First-principles data

| Formula | Space group | Theory | Result | lab value |
|---|---|---|---|---|
| BaSe2 (barium diselenide) | C2/c | r2SCANh | calculated bandgap 1.7 eV | - |
| ordered TaPtIn0.5Ga0.5 | P-4m2 | HSE06 | calculated bandgap 1.5 eV | - |
| Cs3SbTe4 | Pnma | r2SCAN+rVV10 | ΔH_f -0.9 eV/atom | - |
| Cu3TiO4 | P2/m | HSE06 | highest zone-centre vibrational wavenumber from HSE06, excluding the LO shift 802 cm-1; integrated molar absorption coefficient of the strongest IR line at the HSE06 level 2623 km/mol per formula unit; total IR intensity per unit volume (HSE06) 77.10 km/mol per Å³; HSE06-calculated ratio of the strongest infrared line's strength to the summed strength of all lines 37 %; frequency ω of the mode with the highest IR intensity at the HSE06 level 263 cm-1 | - |
| Rb2Si2O5 (rubidium disilicate) | C2/c | r2SCAN | ΔH_f -2.7 eV/atom | Rb2Si2O5 (phase not stated): formation enthalpy -587.5 kcal/mol (298 K) |
| LiY2O3 | Immm | r2SCAN | compression modulus 156 GPa | - |
| SmCuAsO | P4/nmm | r2SCAN+rVV10 | ΔH_f -1.9 eV/atom | - |
| HfMoSi | P4/nmm | r2SCAN | density 10.03 g/cm^3; crystal binding energy relative to isolated atoms 6.17 eV/atom; D(E_F) 0.572 per eV per atom | - |